Calculated properties

According to GGA-PBEsol, a single Co adatom on bare hexagonal La2O3(0001) (unreacted with the surface) (remark: the same calculation in r2SCAN+rVV10 missed its lab check) has an E_b = E_slab + E_atom − E_slab+atom of 1.73 eV.
At the HSE06+D3(BJ)//r2SCAN+rVV10 level, a single Pd adatom on Si(100)-(2×1), with one H on each dimer atom (including any reaction with the surface) (remark: the same calculation in r2SCAN+rVV10 missed its lab check; an atom lies within the surface; it reacts with the surface, and a lower structure may well be missing) shows an E_b = E_slab + E_atom − E_slab+atom of 3.63 eV.
At the HSE06+D3(BJ)//r2SCAN+rVV10 level, a single Al adatom on hydroxylated monoclinic HfO2(-111), with 2.3 terminal OH and 2.3 bridging OH per nm² (non-reacted adsorption configuration) (remark: the same calculation in r2SCAN+rVV10 missed its lab check) shows an E_b = E_slab + E_atom − E_slab+atom of 2.39 eV.
At the r2SCAN+rVV10 level, a single Sb atom adsorbed on the bare Ta-terminated θ-TaN(0001) surface (non-reacted adsorption configuration) (remark: this method missed its lab check; the program warned about an electronic state; the slab's magnetism may be an artefact) shows an E_b = E_slab + E_atom − E_slab+atom of 5.10 eV.